First-principles data

Crystal & System & Method & Remark & Shift of the conduction band edge on doping (aligned at the host's cores) [eV] & Spectral weight kept by the conduction band edge [%] & Share of the conduction band edge on N [%] & Spin splitting of the conduction band edge (minority minus majority) [eV] \\
\hline
3C-SiC (space group F-43m) doped with 3.0×10²¹ cm⁻³ N occupying 6.25% of the Si sites & ordered doping, neutral 3m-symmetry centers, lattice parameters constrained to undoped r2SCAN values, excluding spin-orbit coupling & TASK on r2SCAN geometries & not checked against measurements & 0.264 & 81 & 3.0 & -0.060 \\